We ran HSE06 on the (11-20) hexagonal AuGaSc surface (space group P6₃/mmc, No. 194) (4.4 Å slab) (remark: doubtful: it includes the strain energy of another functional's geometry) and found that its surface energy is 1.39 J/m².

When the (100) orthorhombic Al₂GaPSb₂ surface (space group Imm2, No. 44) (10.5 Å slab) is calculated with LDA (remark: doubtful: it includes the strain energy of another functional's geometry), the surface energy is 0.70 J/m².

When the (001) surface of Au8Sn (space group I4/mmm) (6.1 Å film) is calculated with PET-OMat-S (machine-learned potential), the surface energy is 0.72 J/m².

We ran PBEsol on the (100) tetragonal CS₃Sc₄ surface (space group I4/mmm, No. 139) (10.1 Å slab) and found that its surface energy is 0.68 J/m².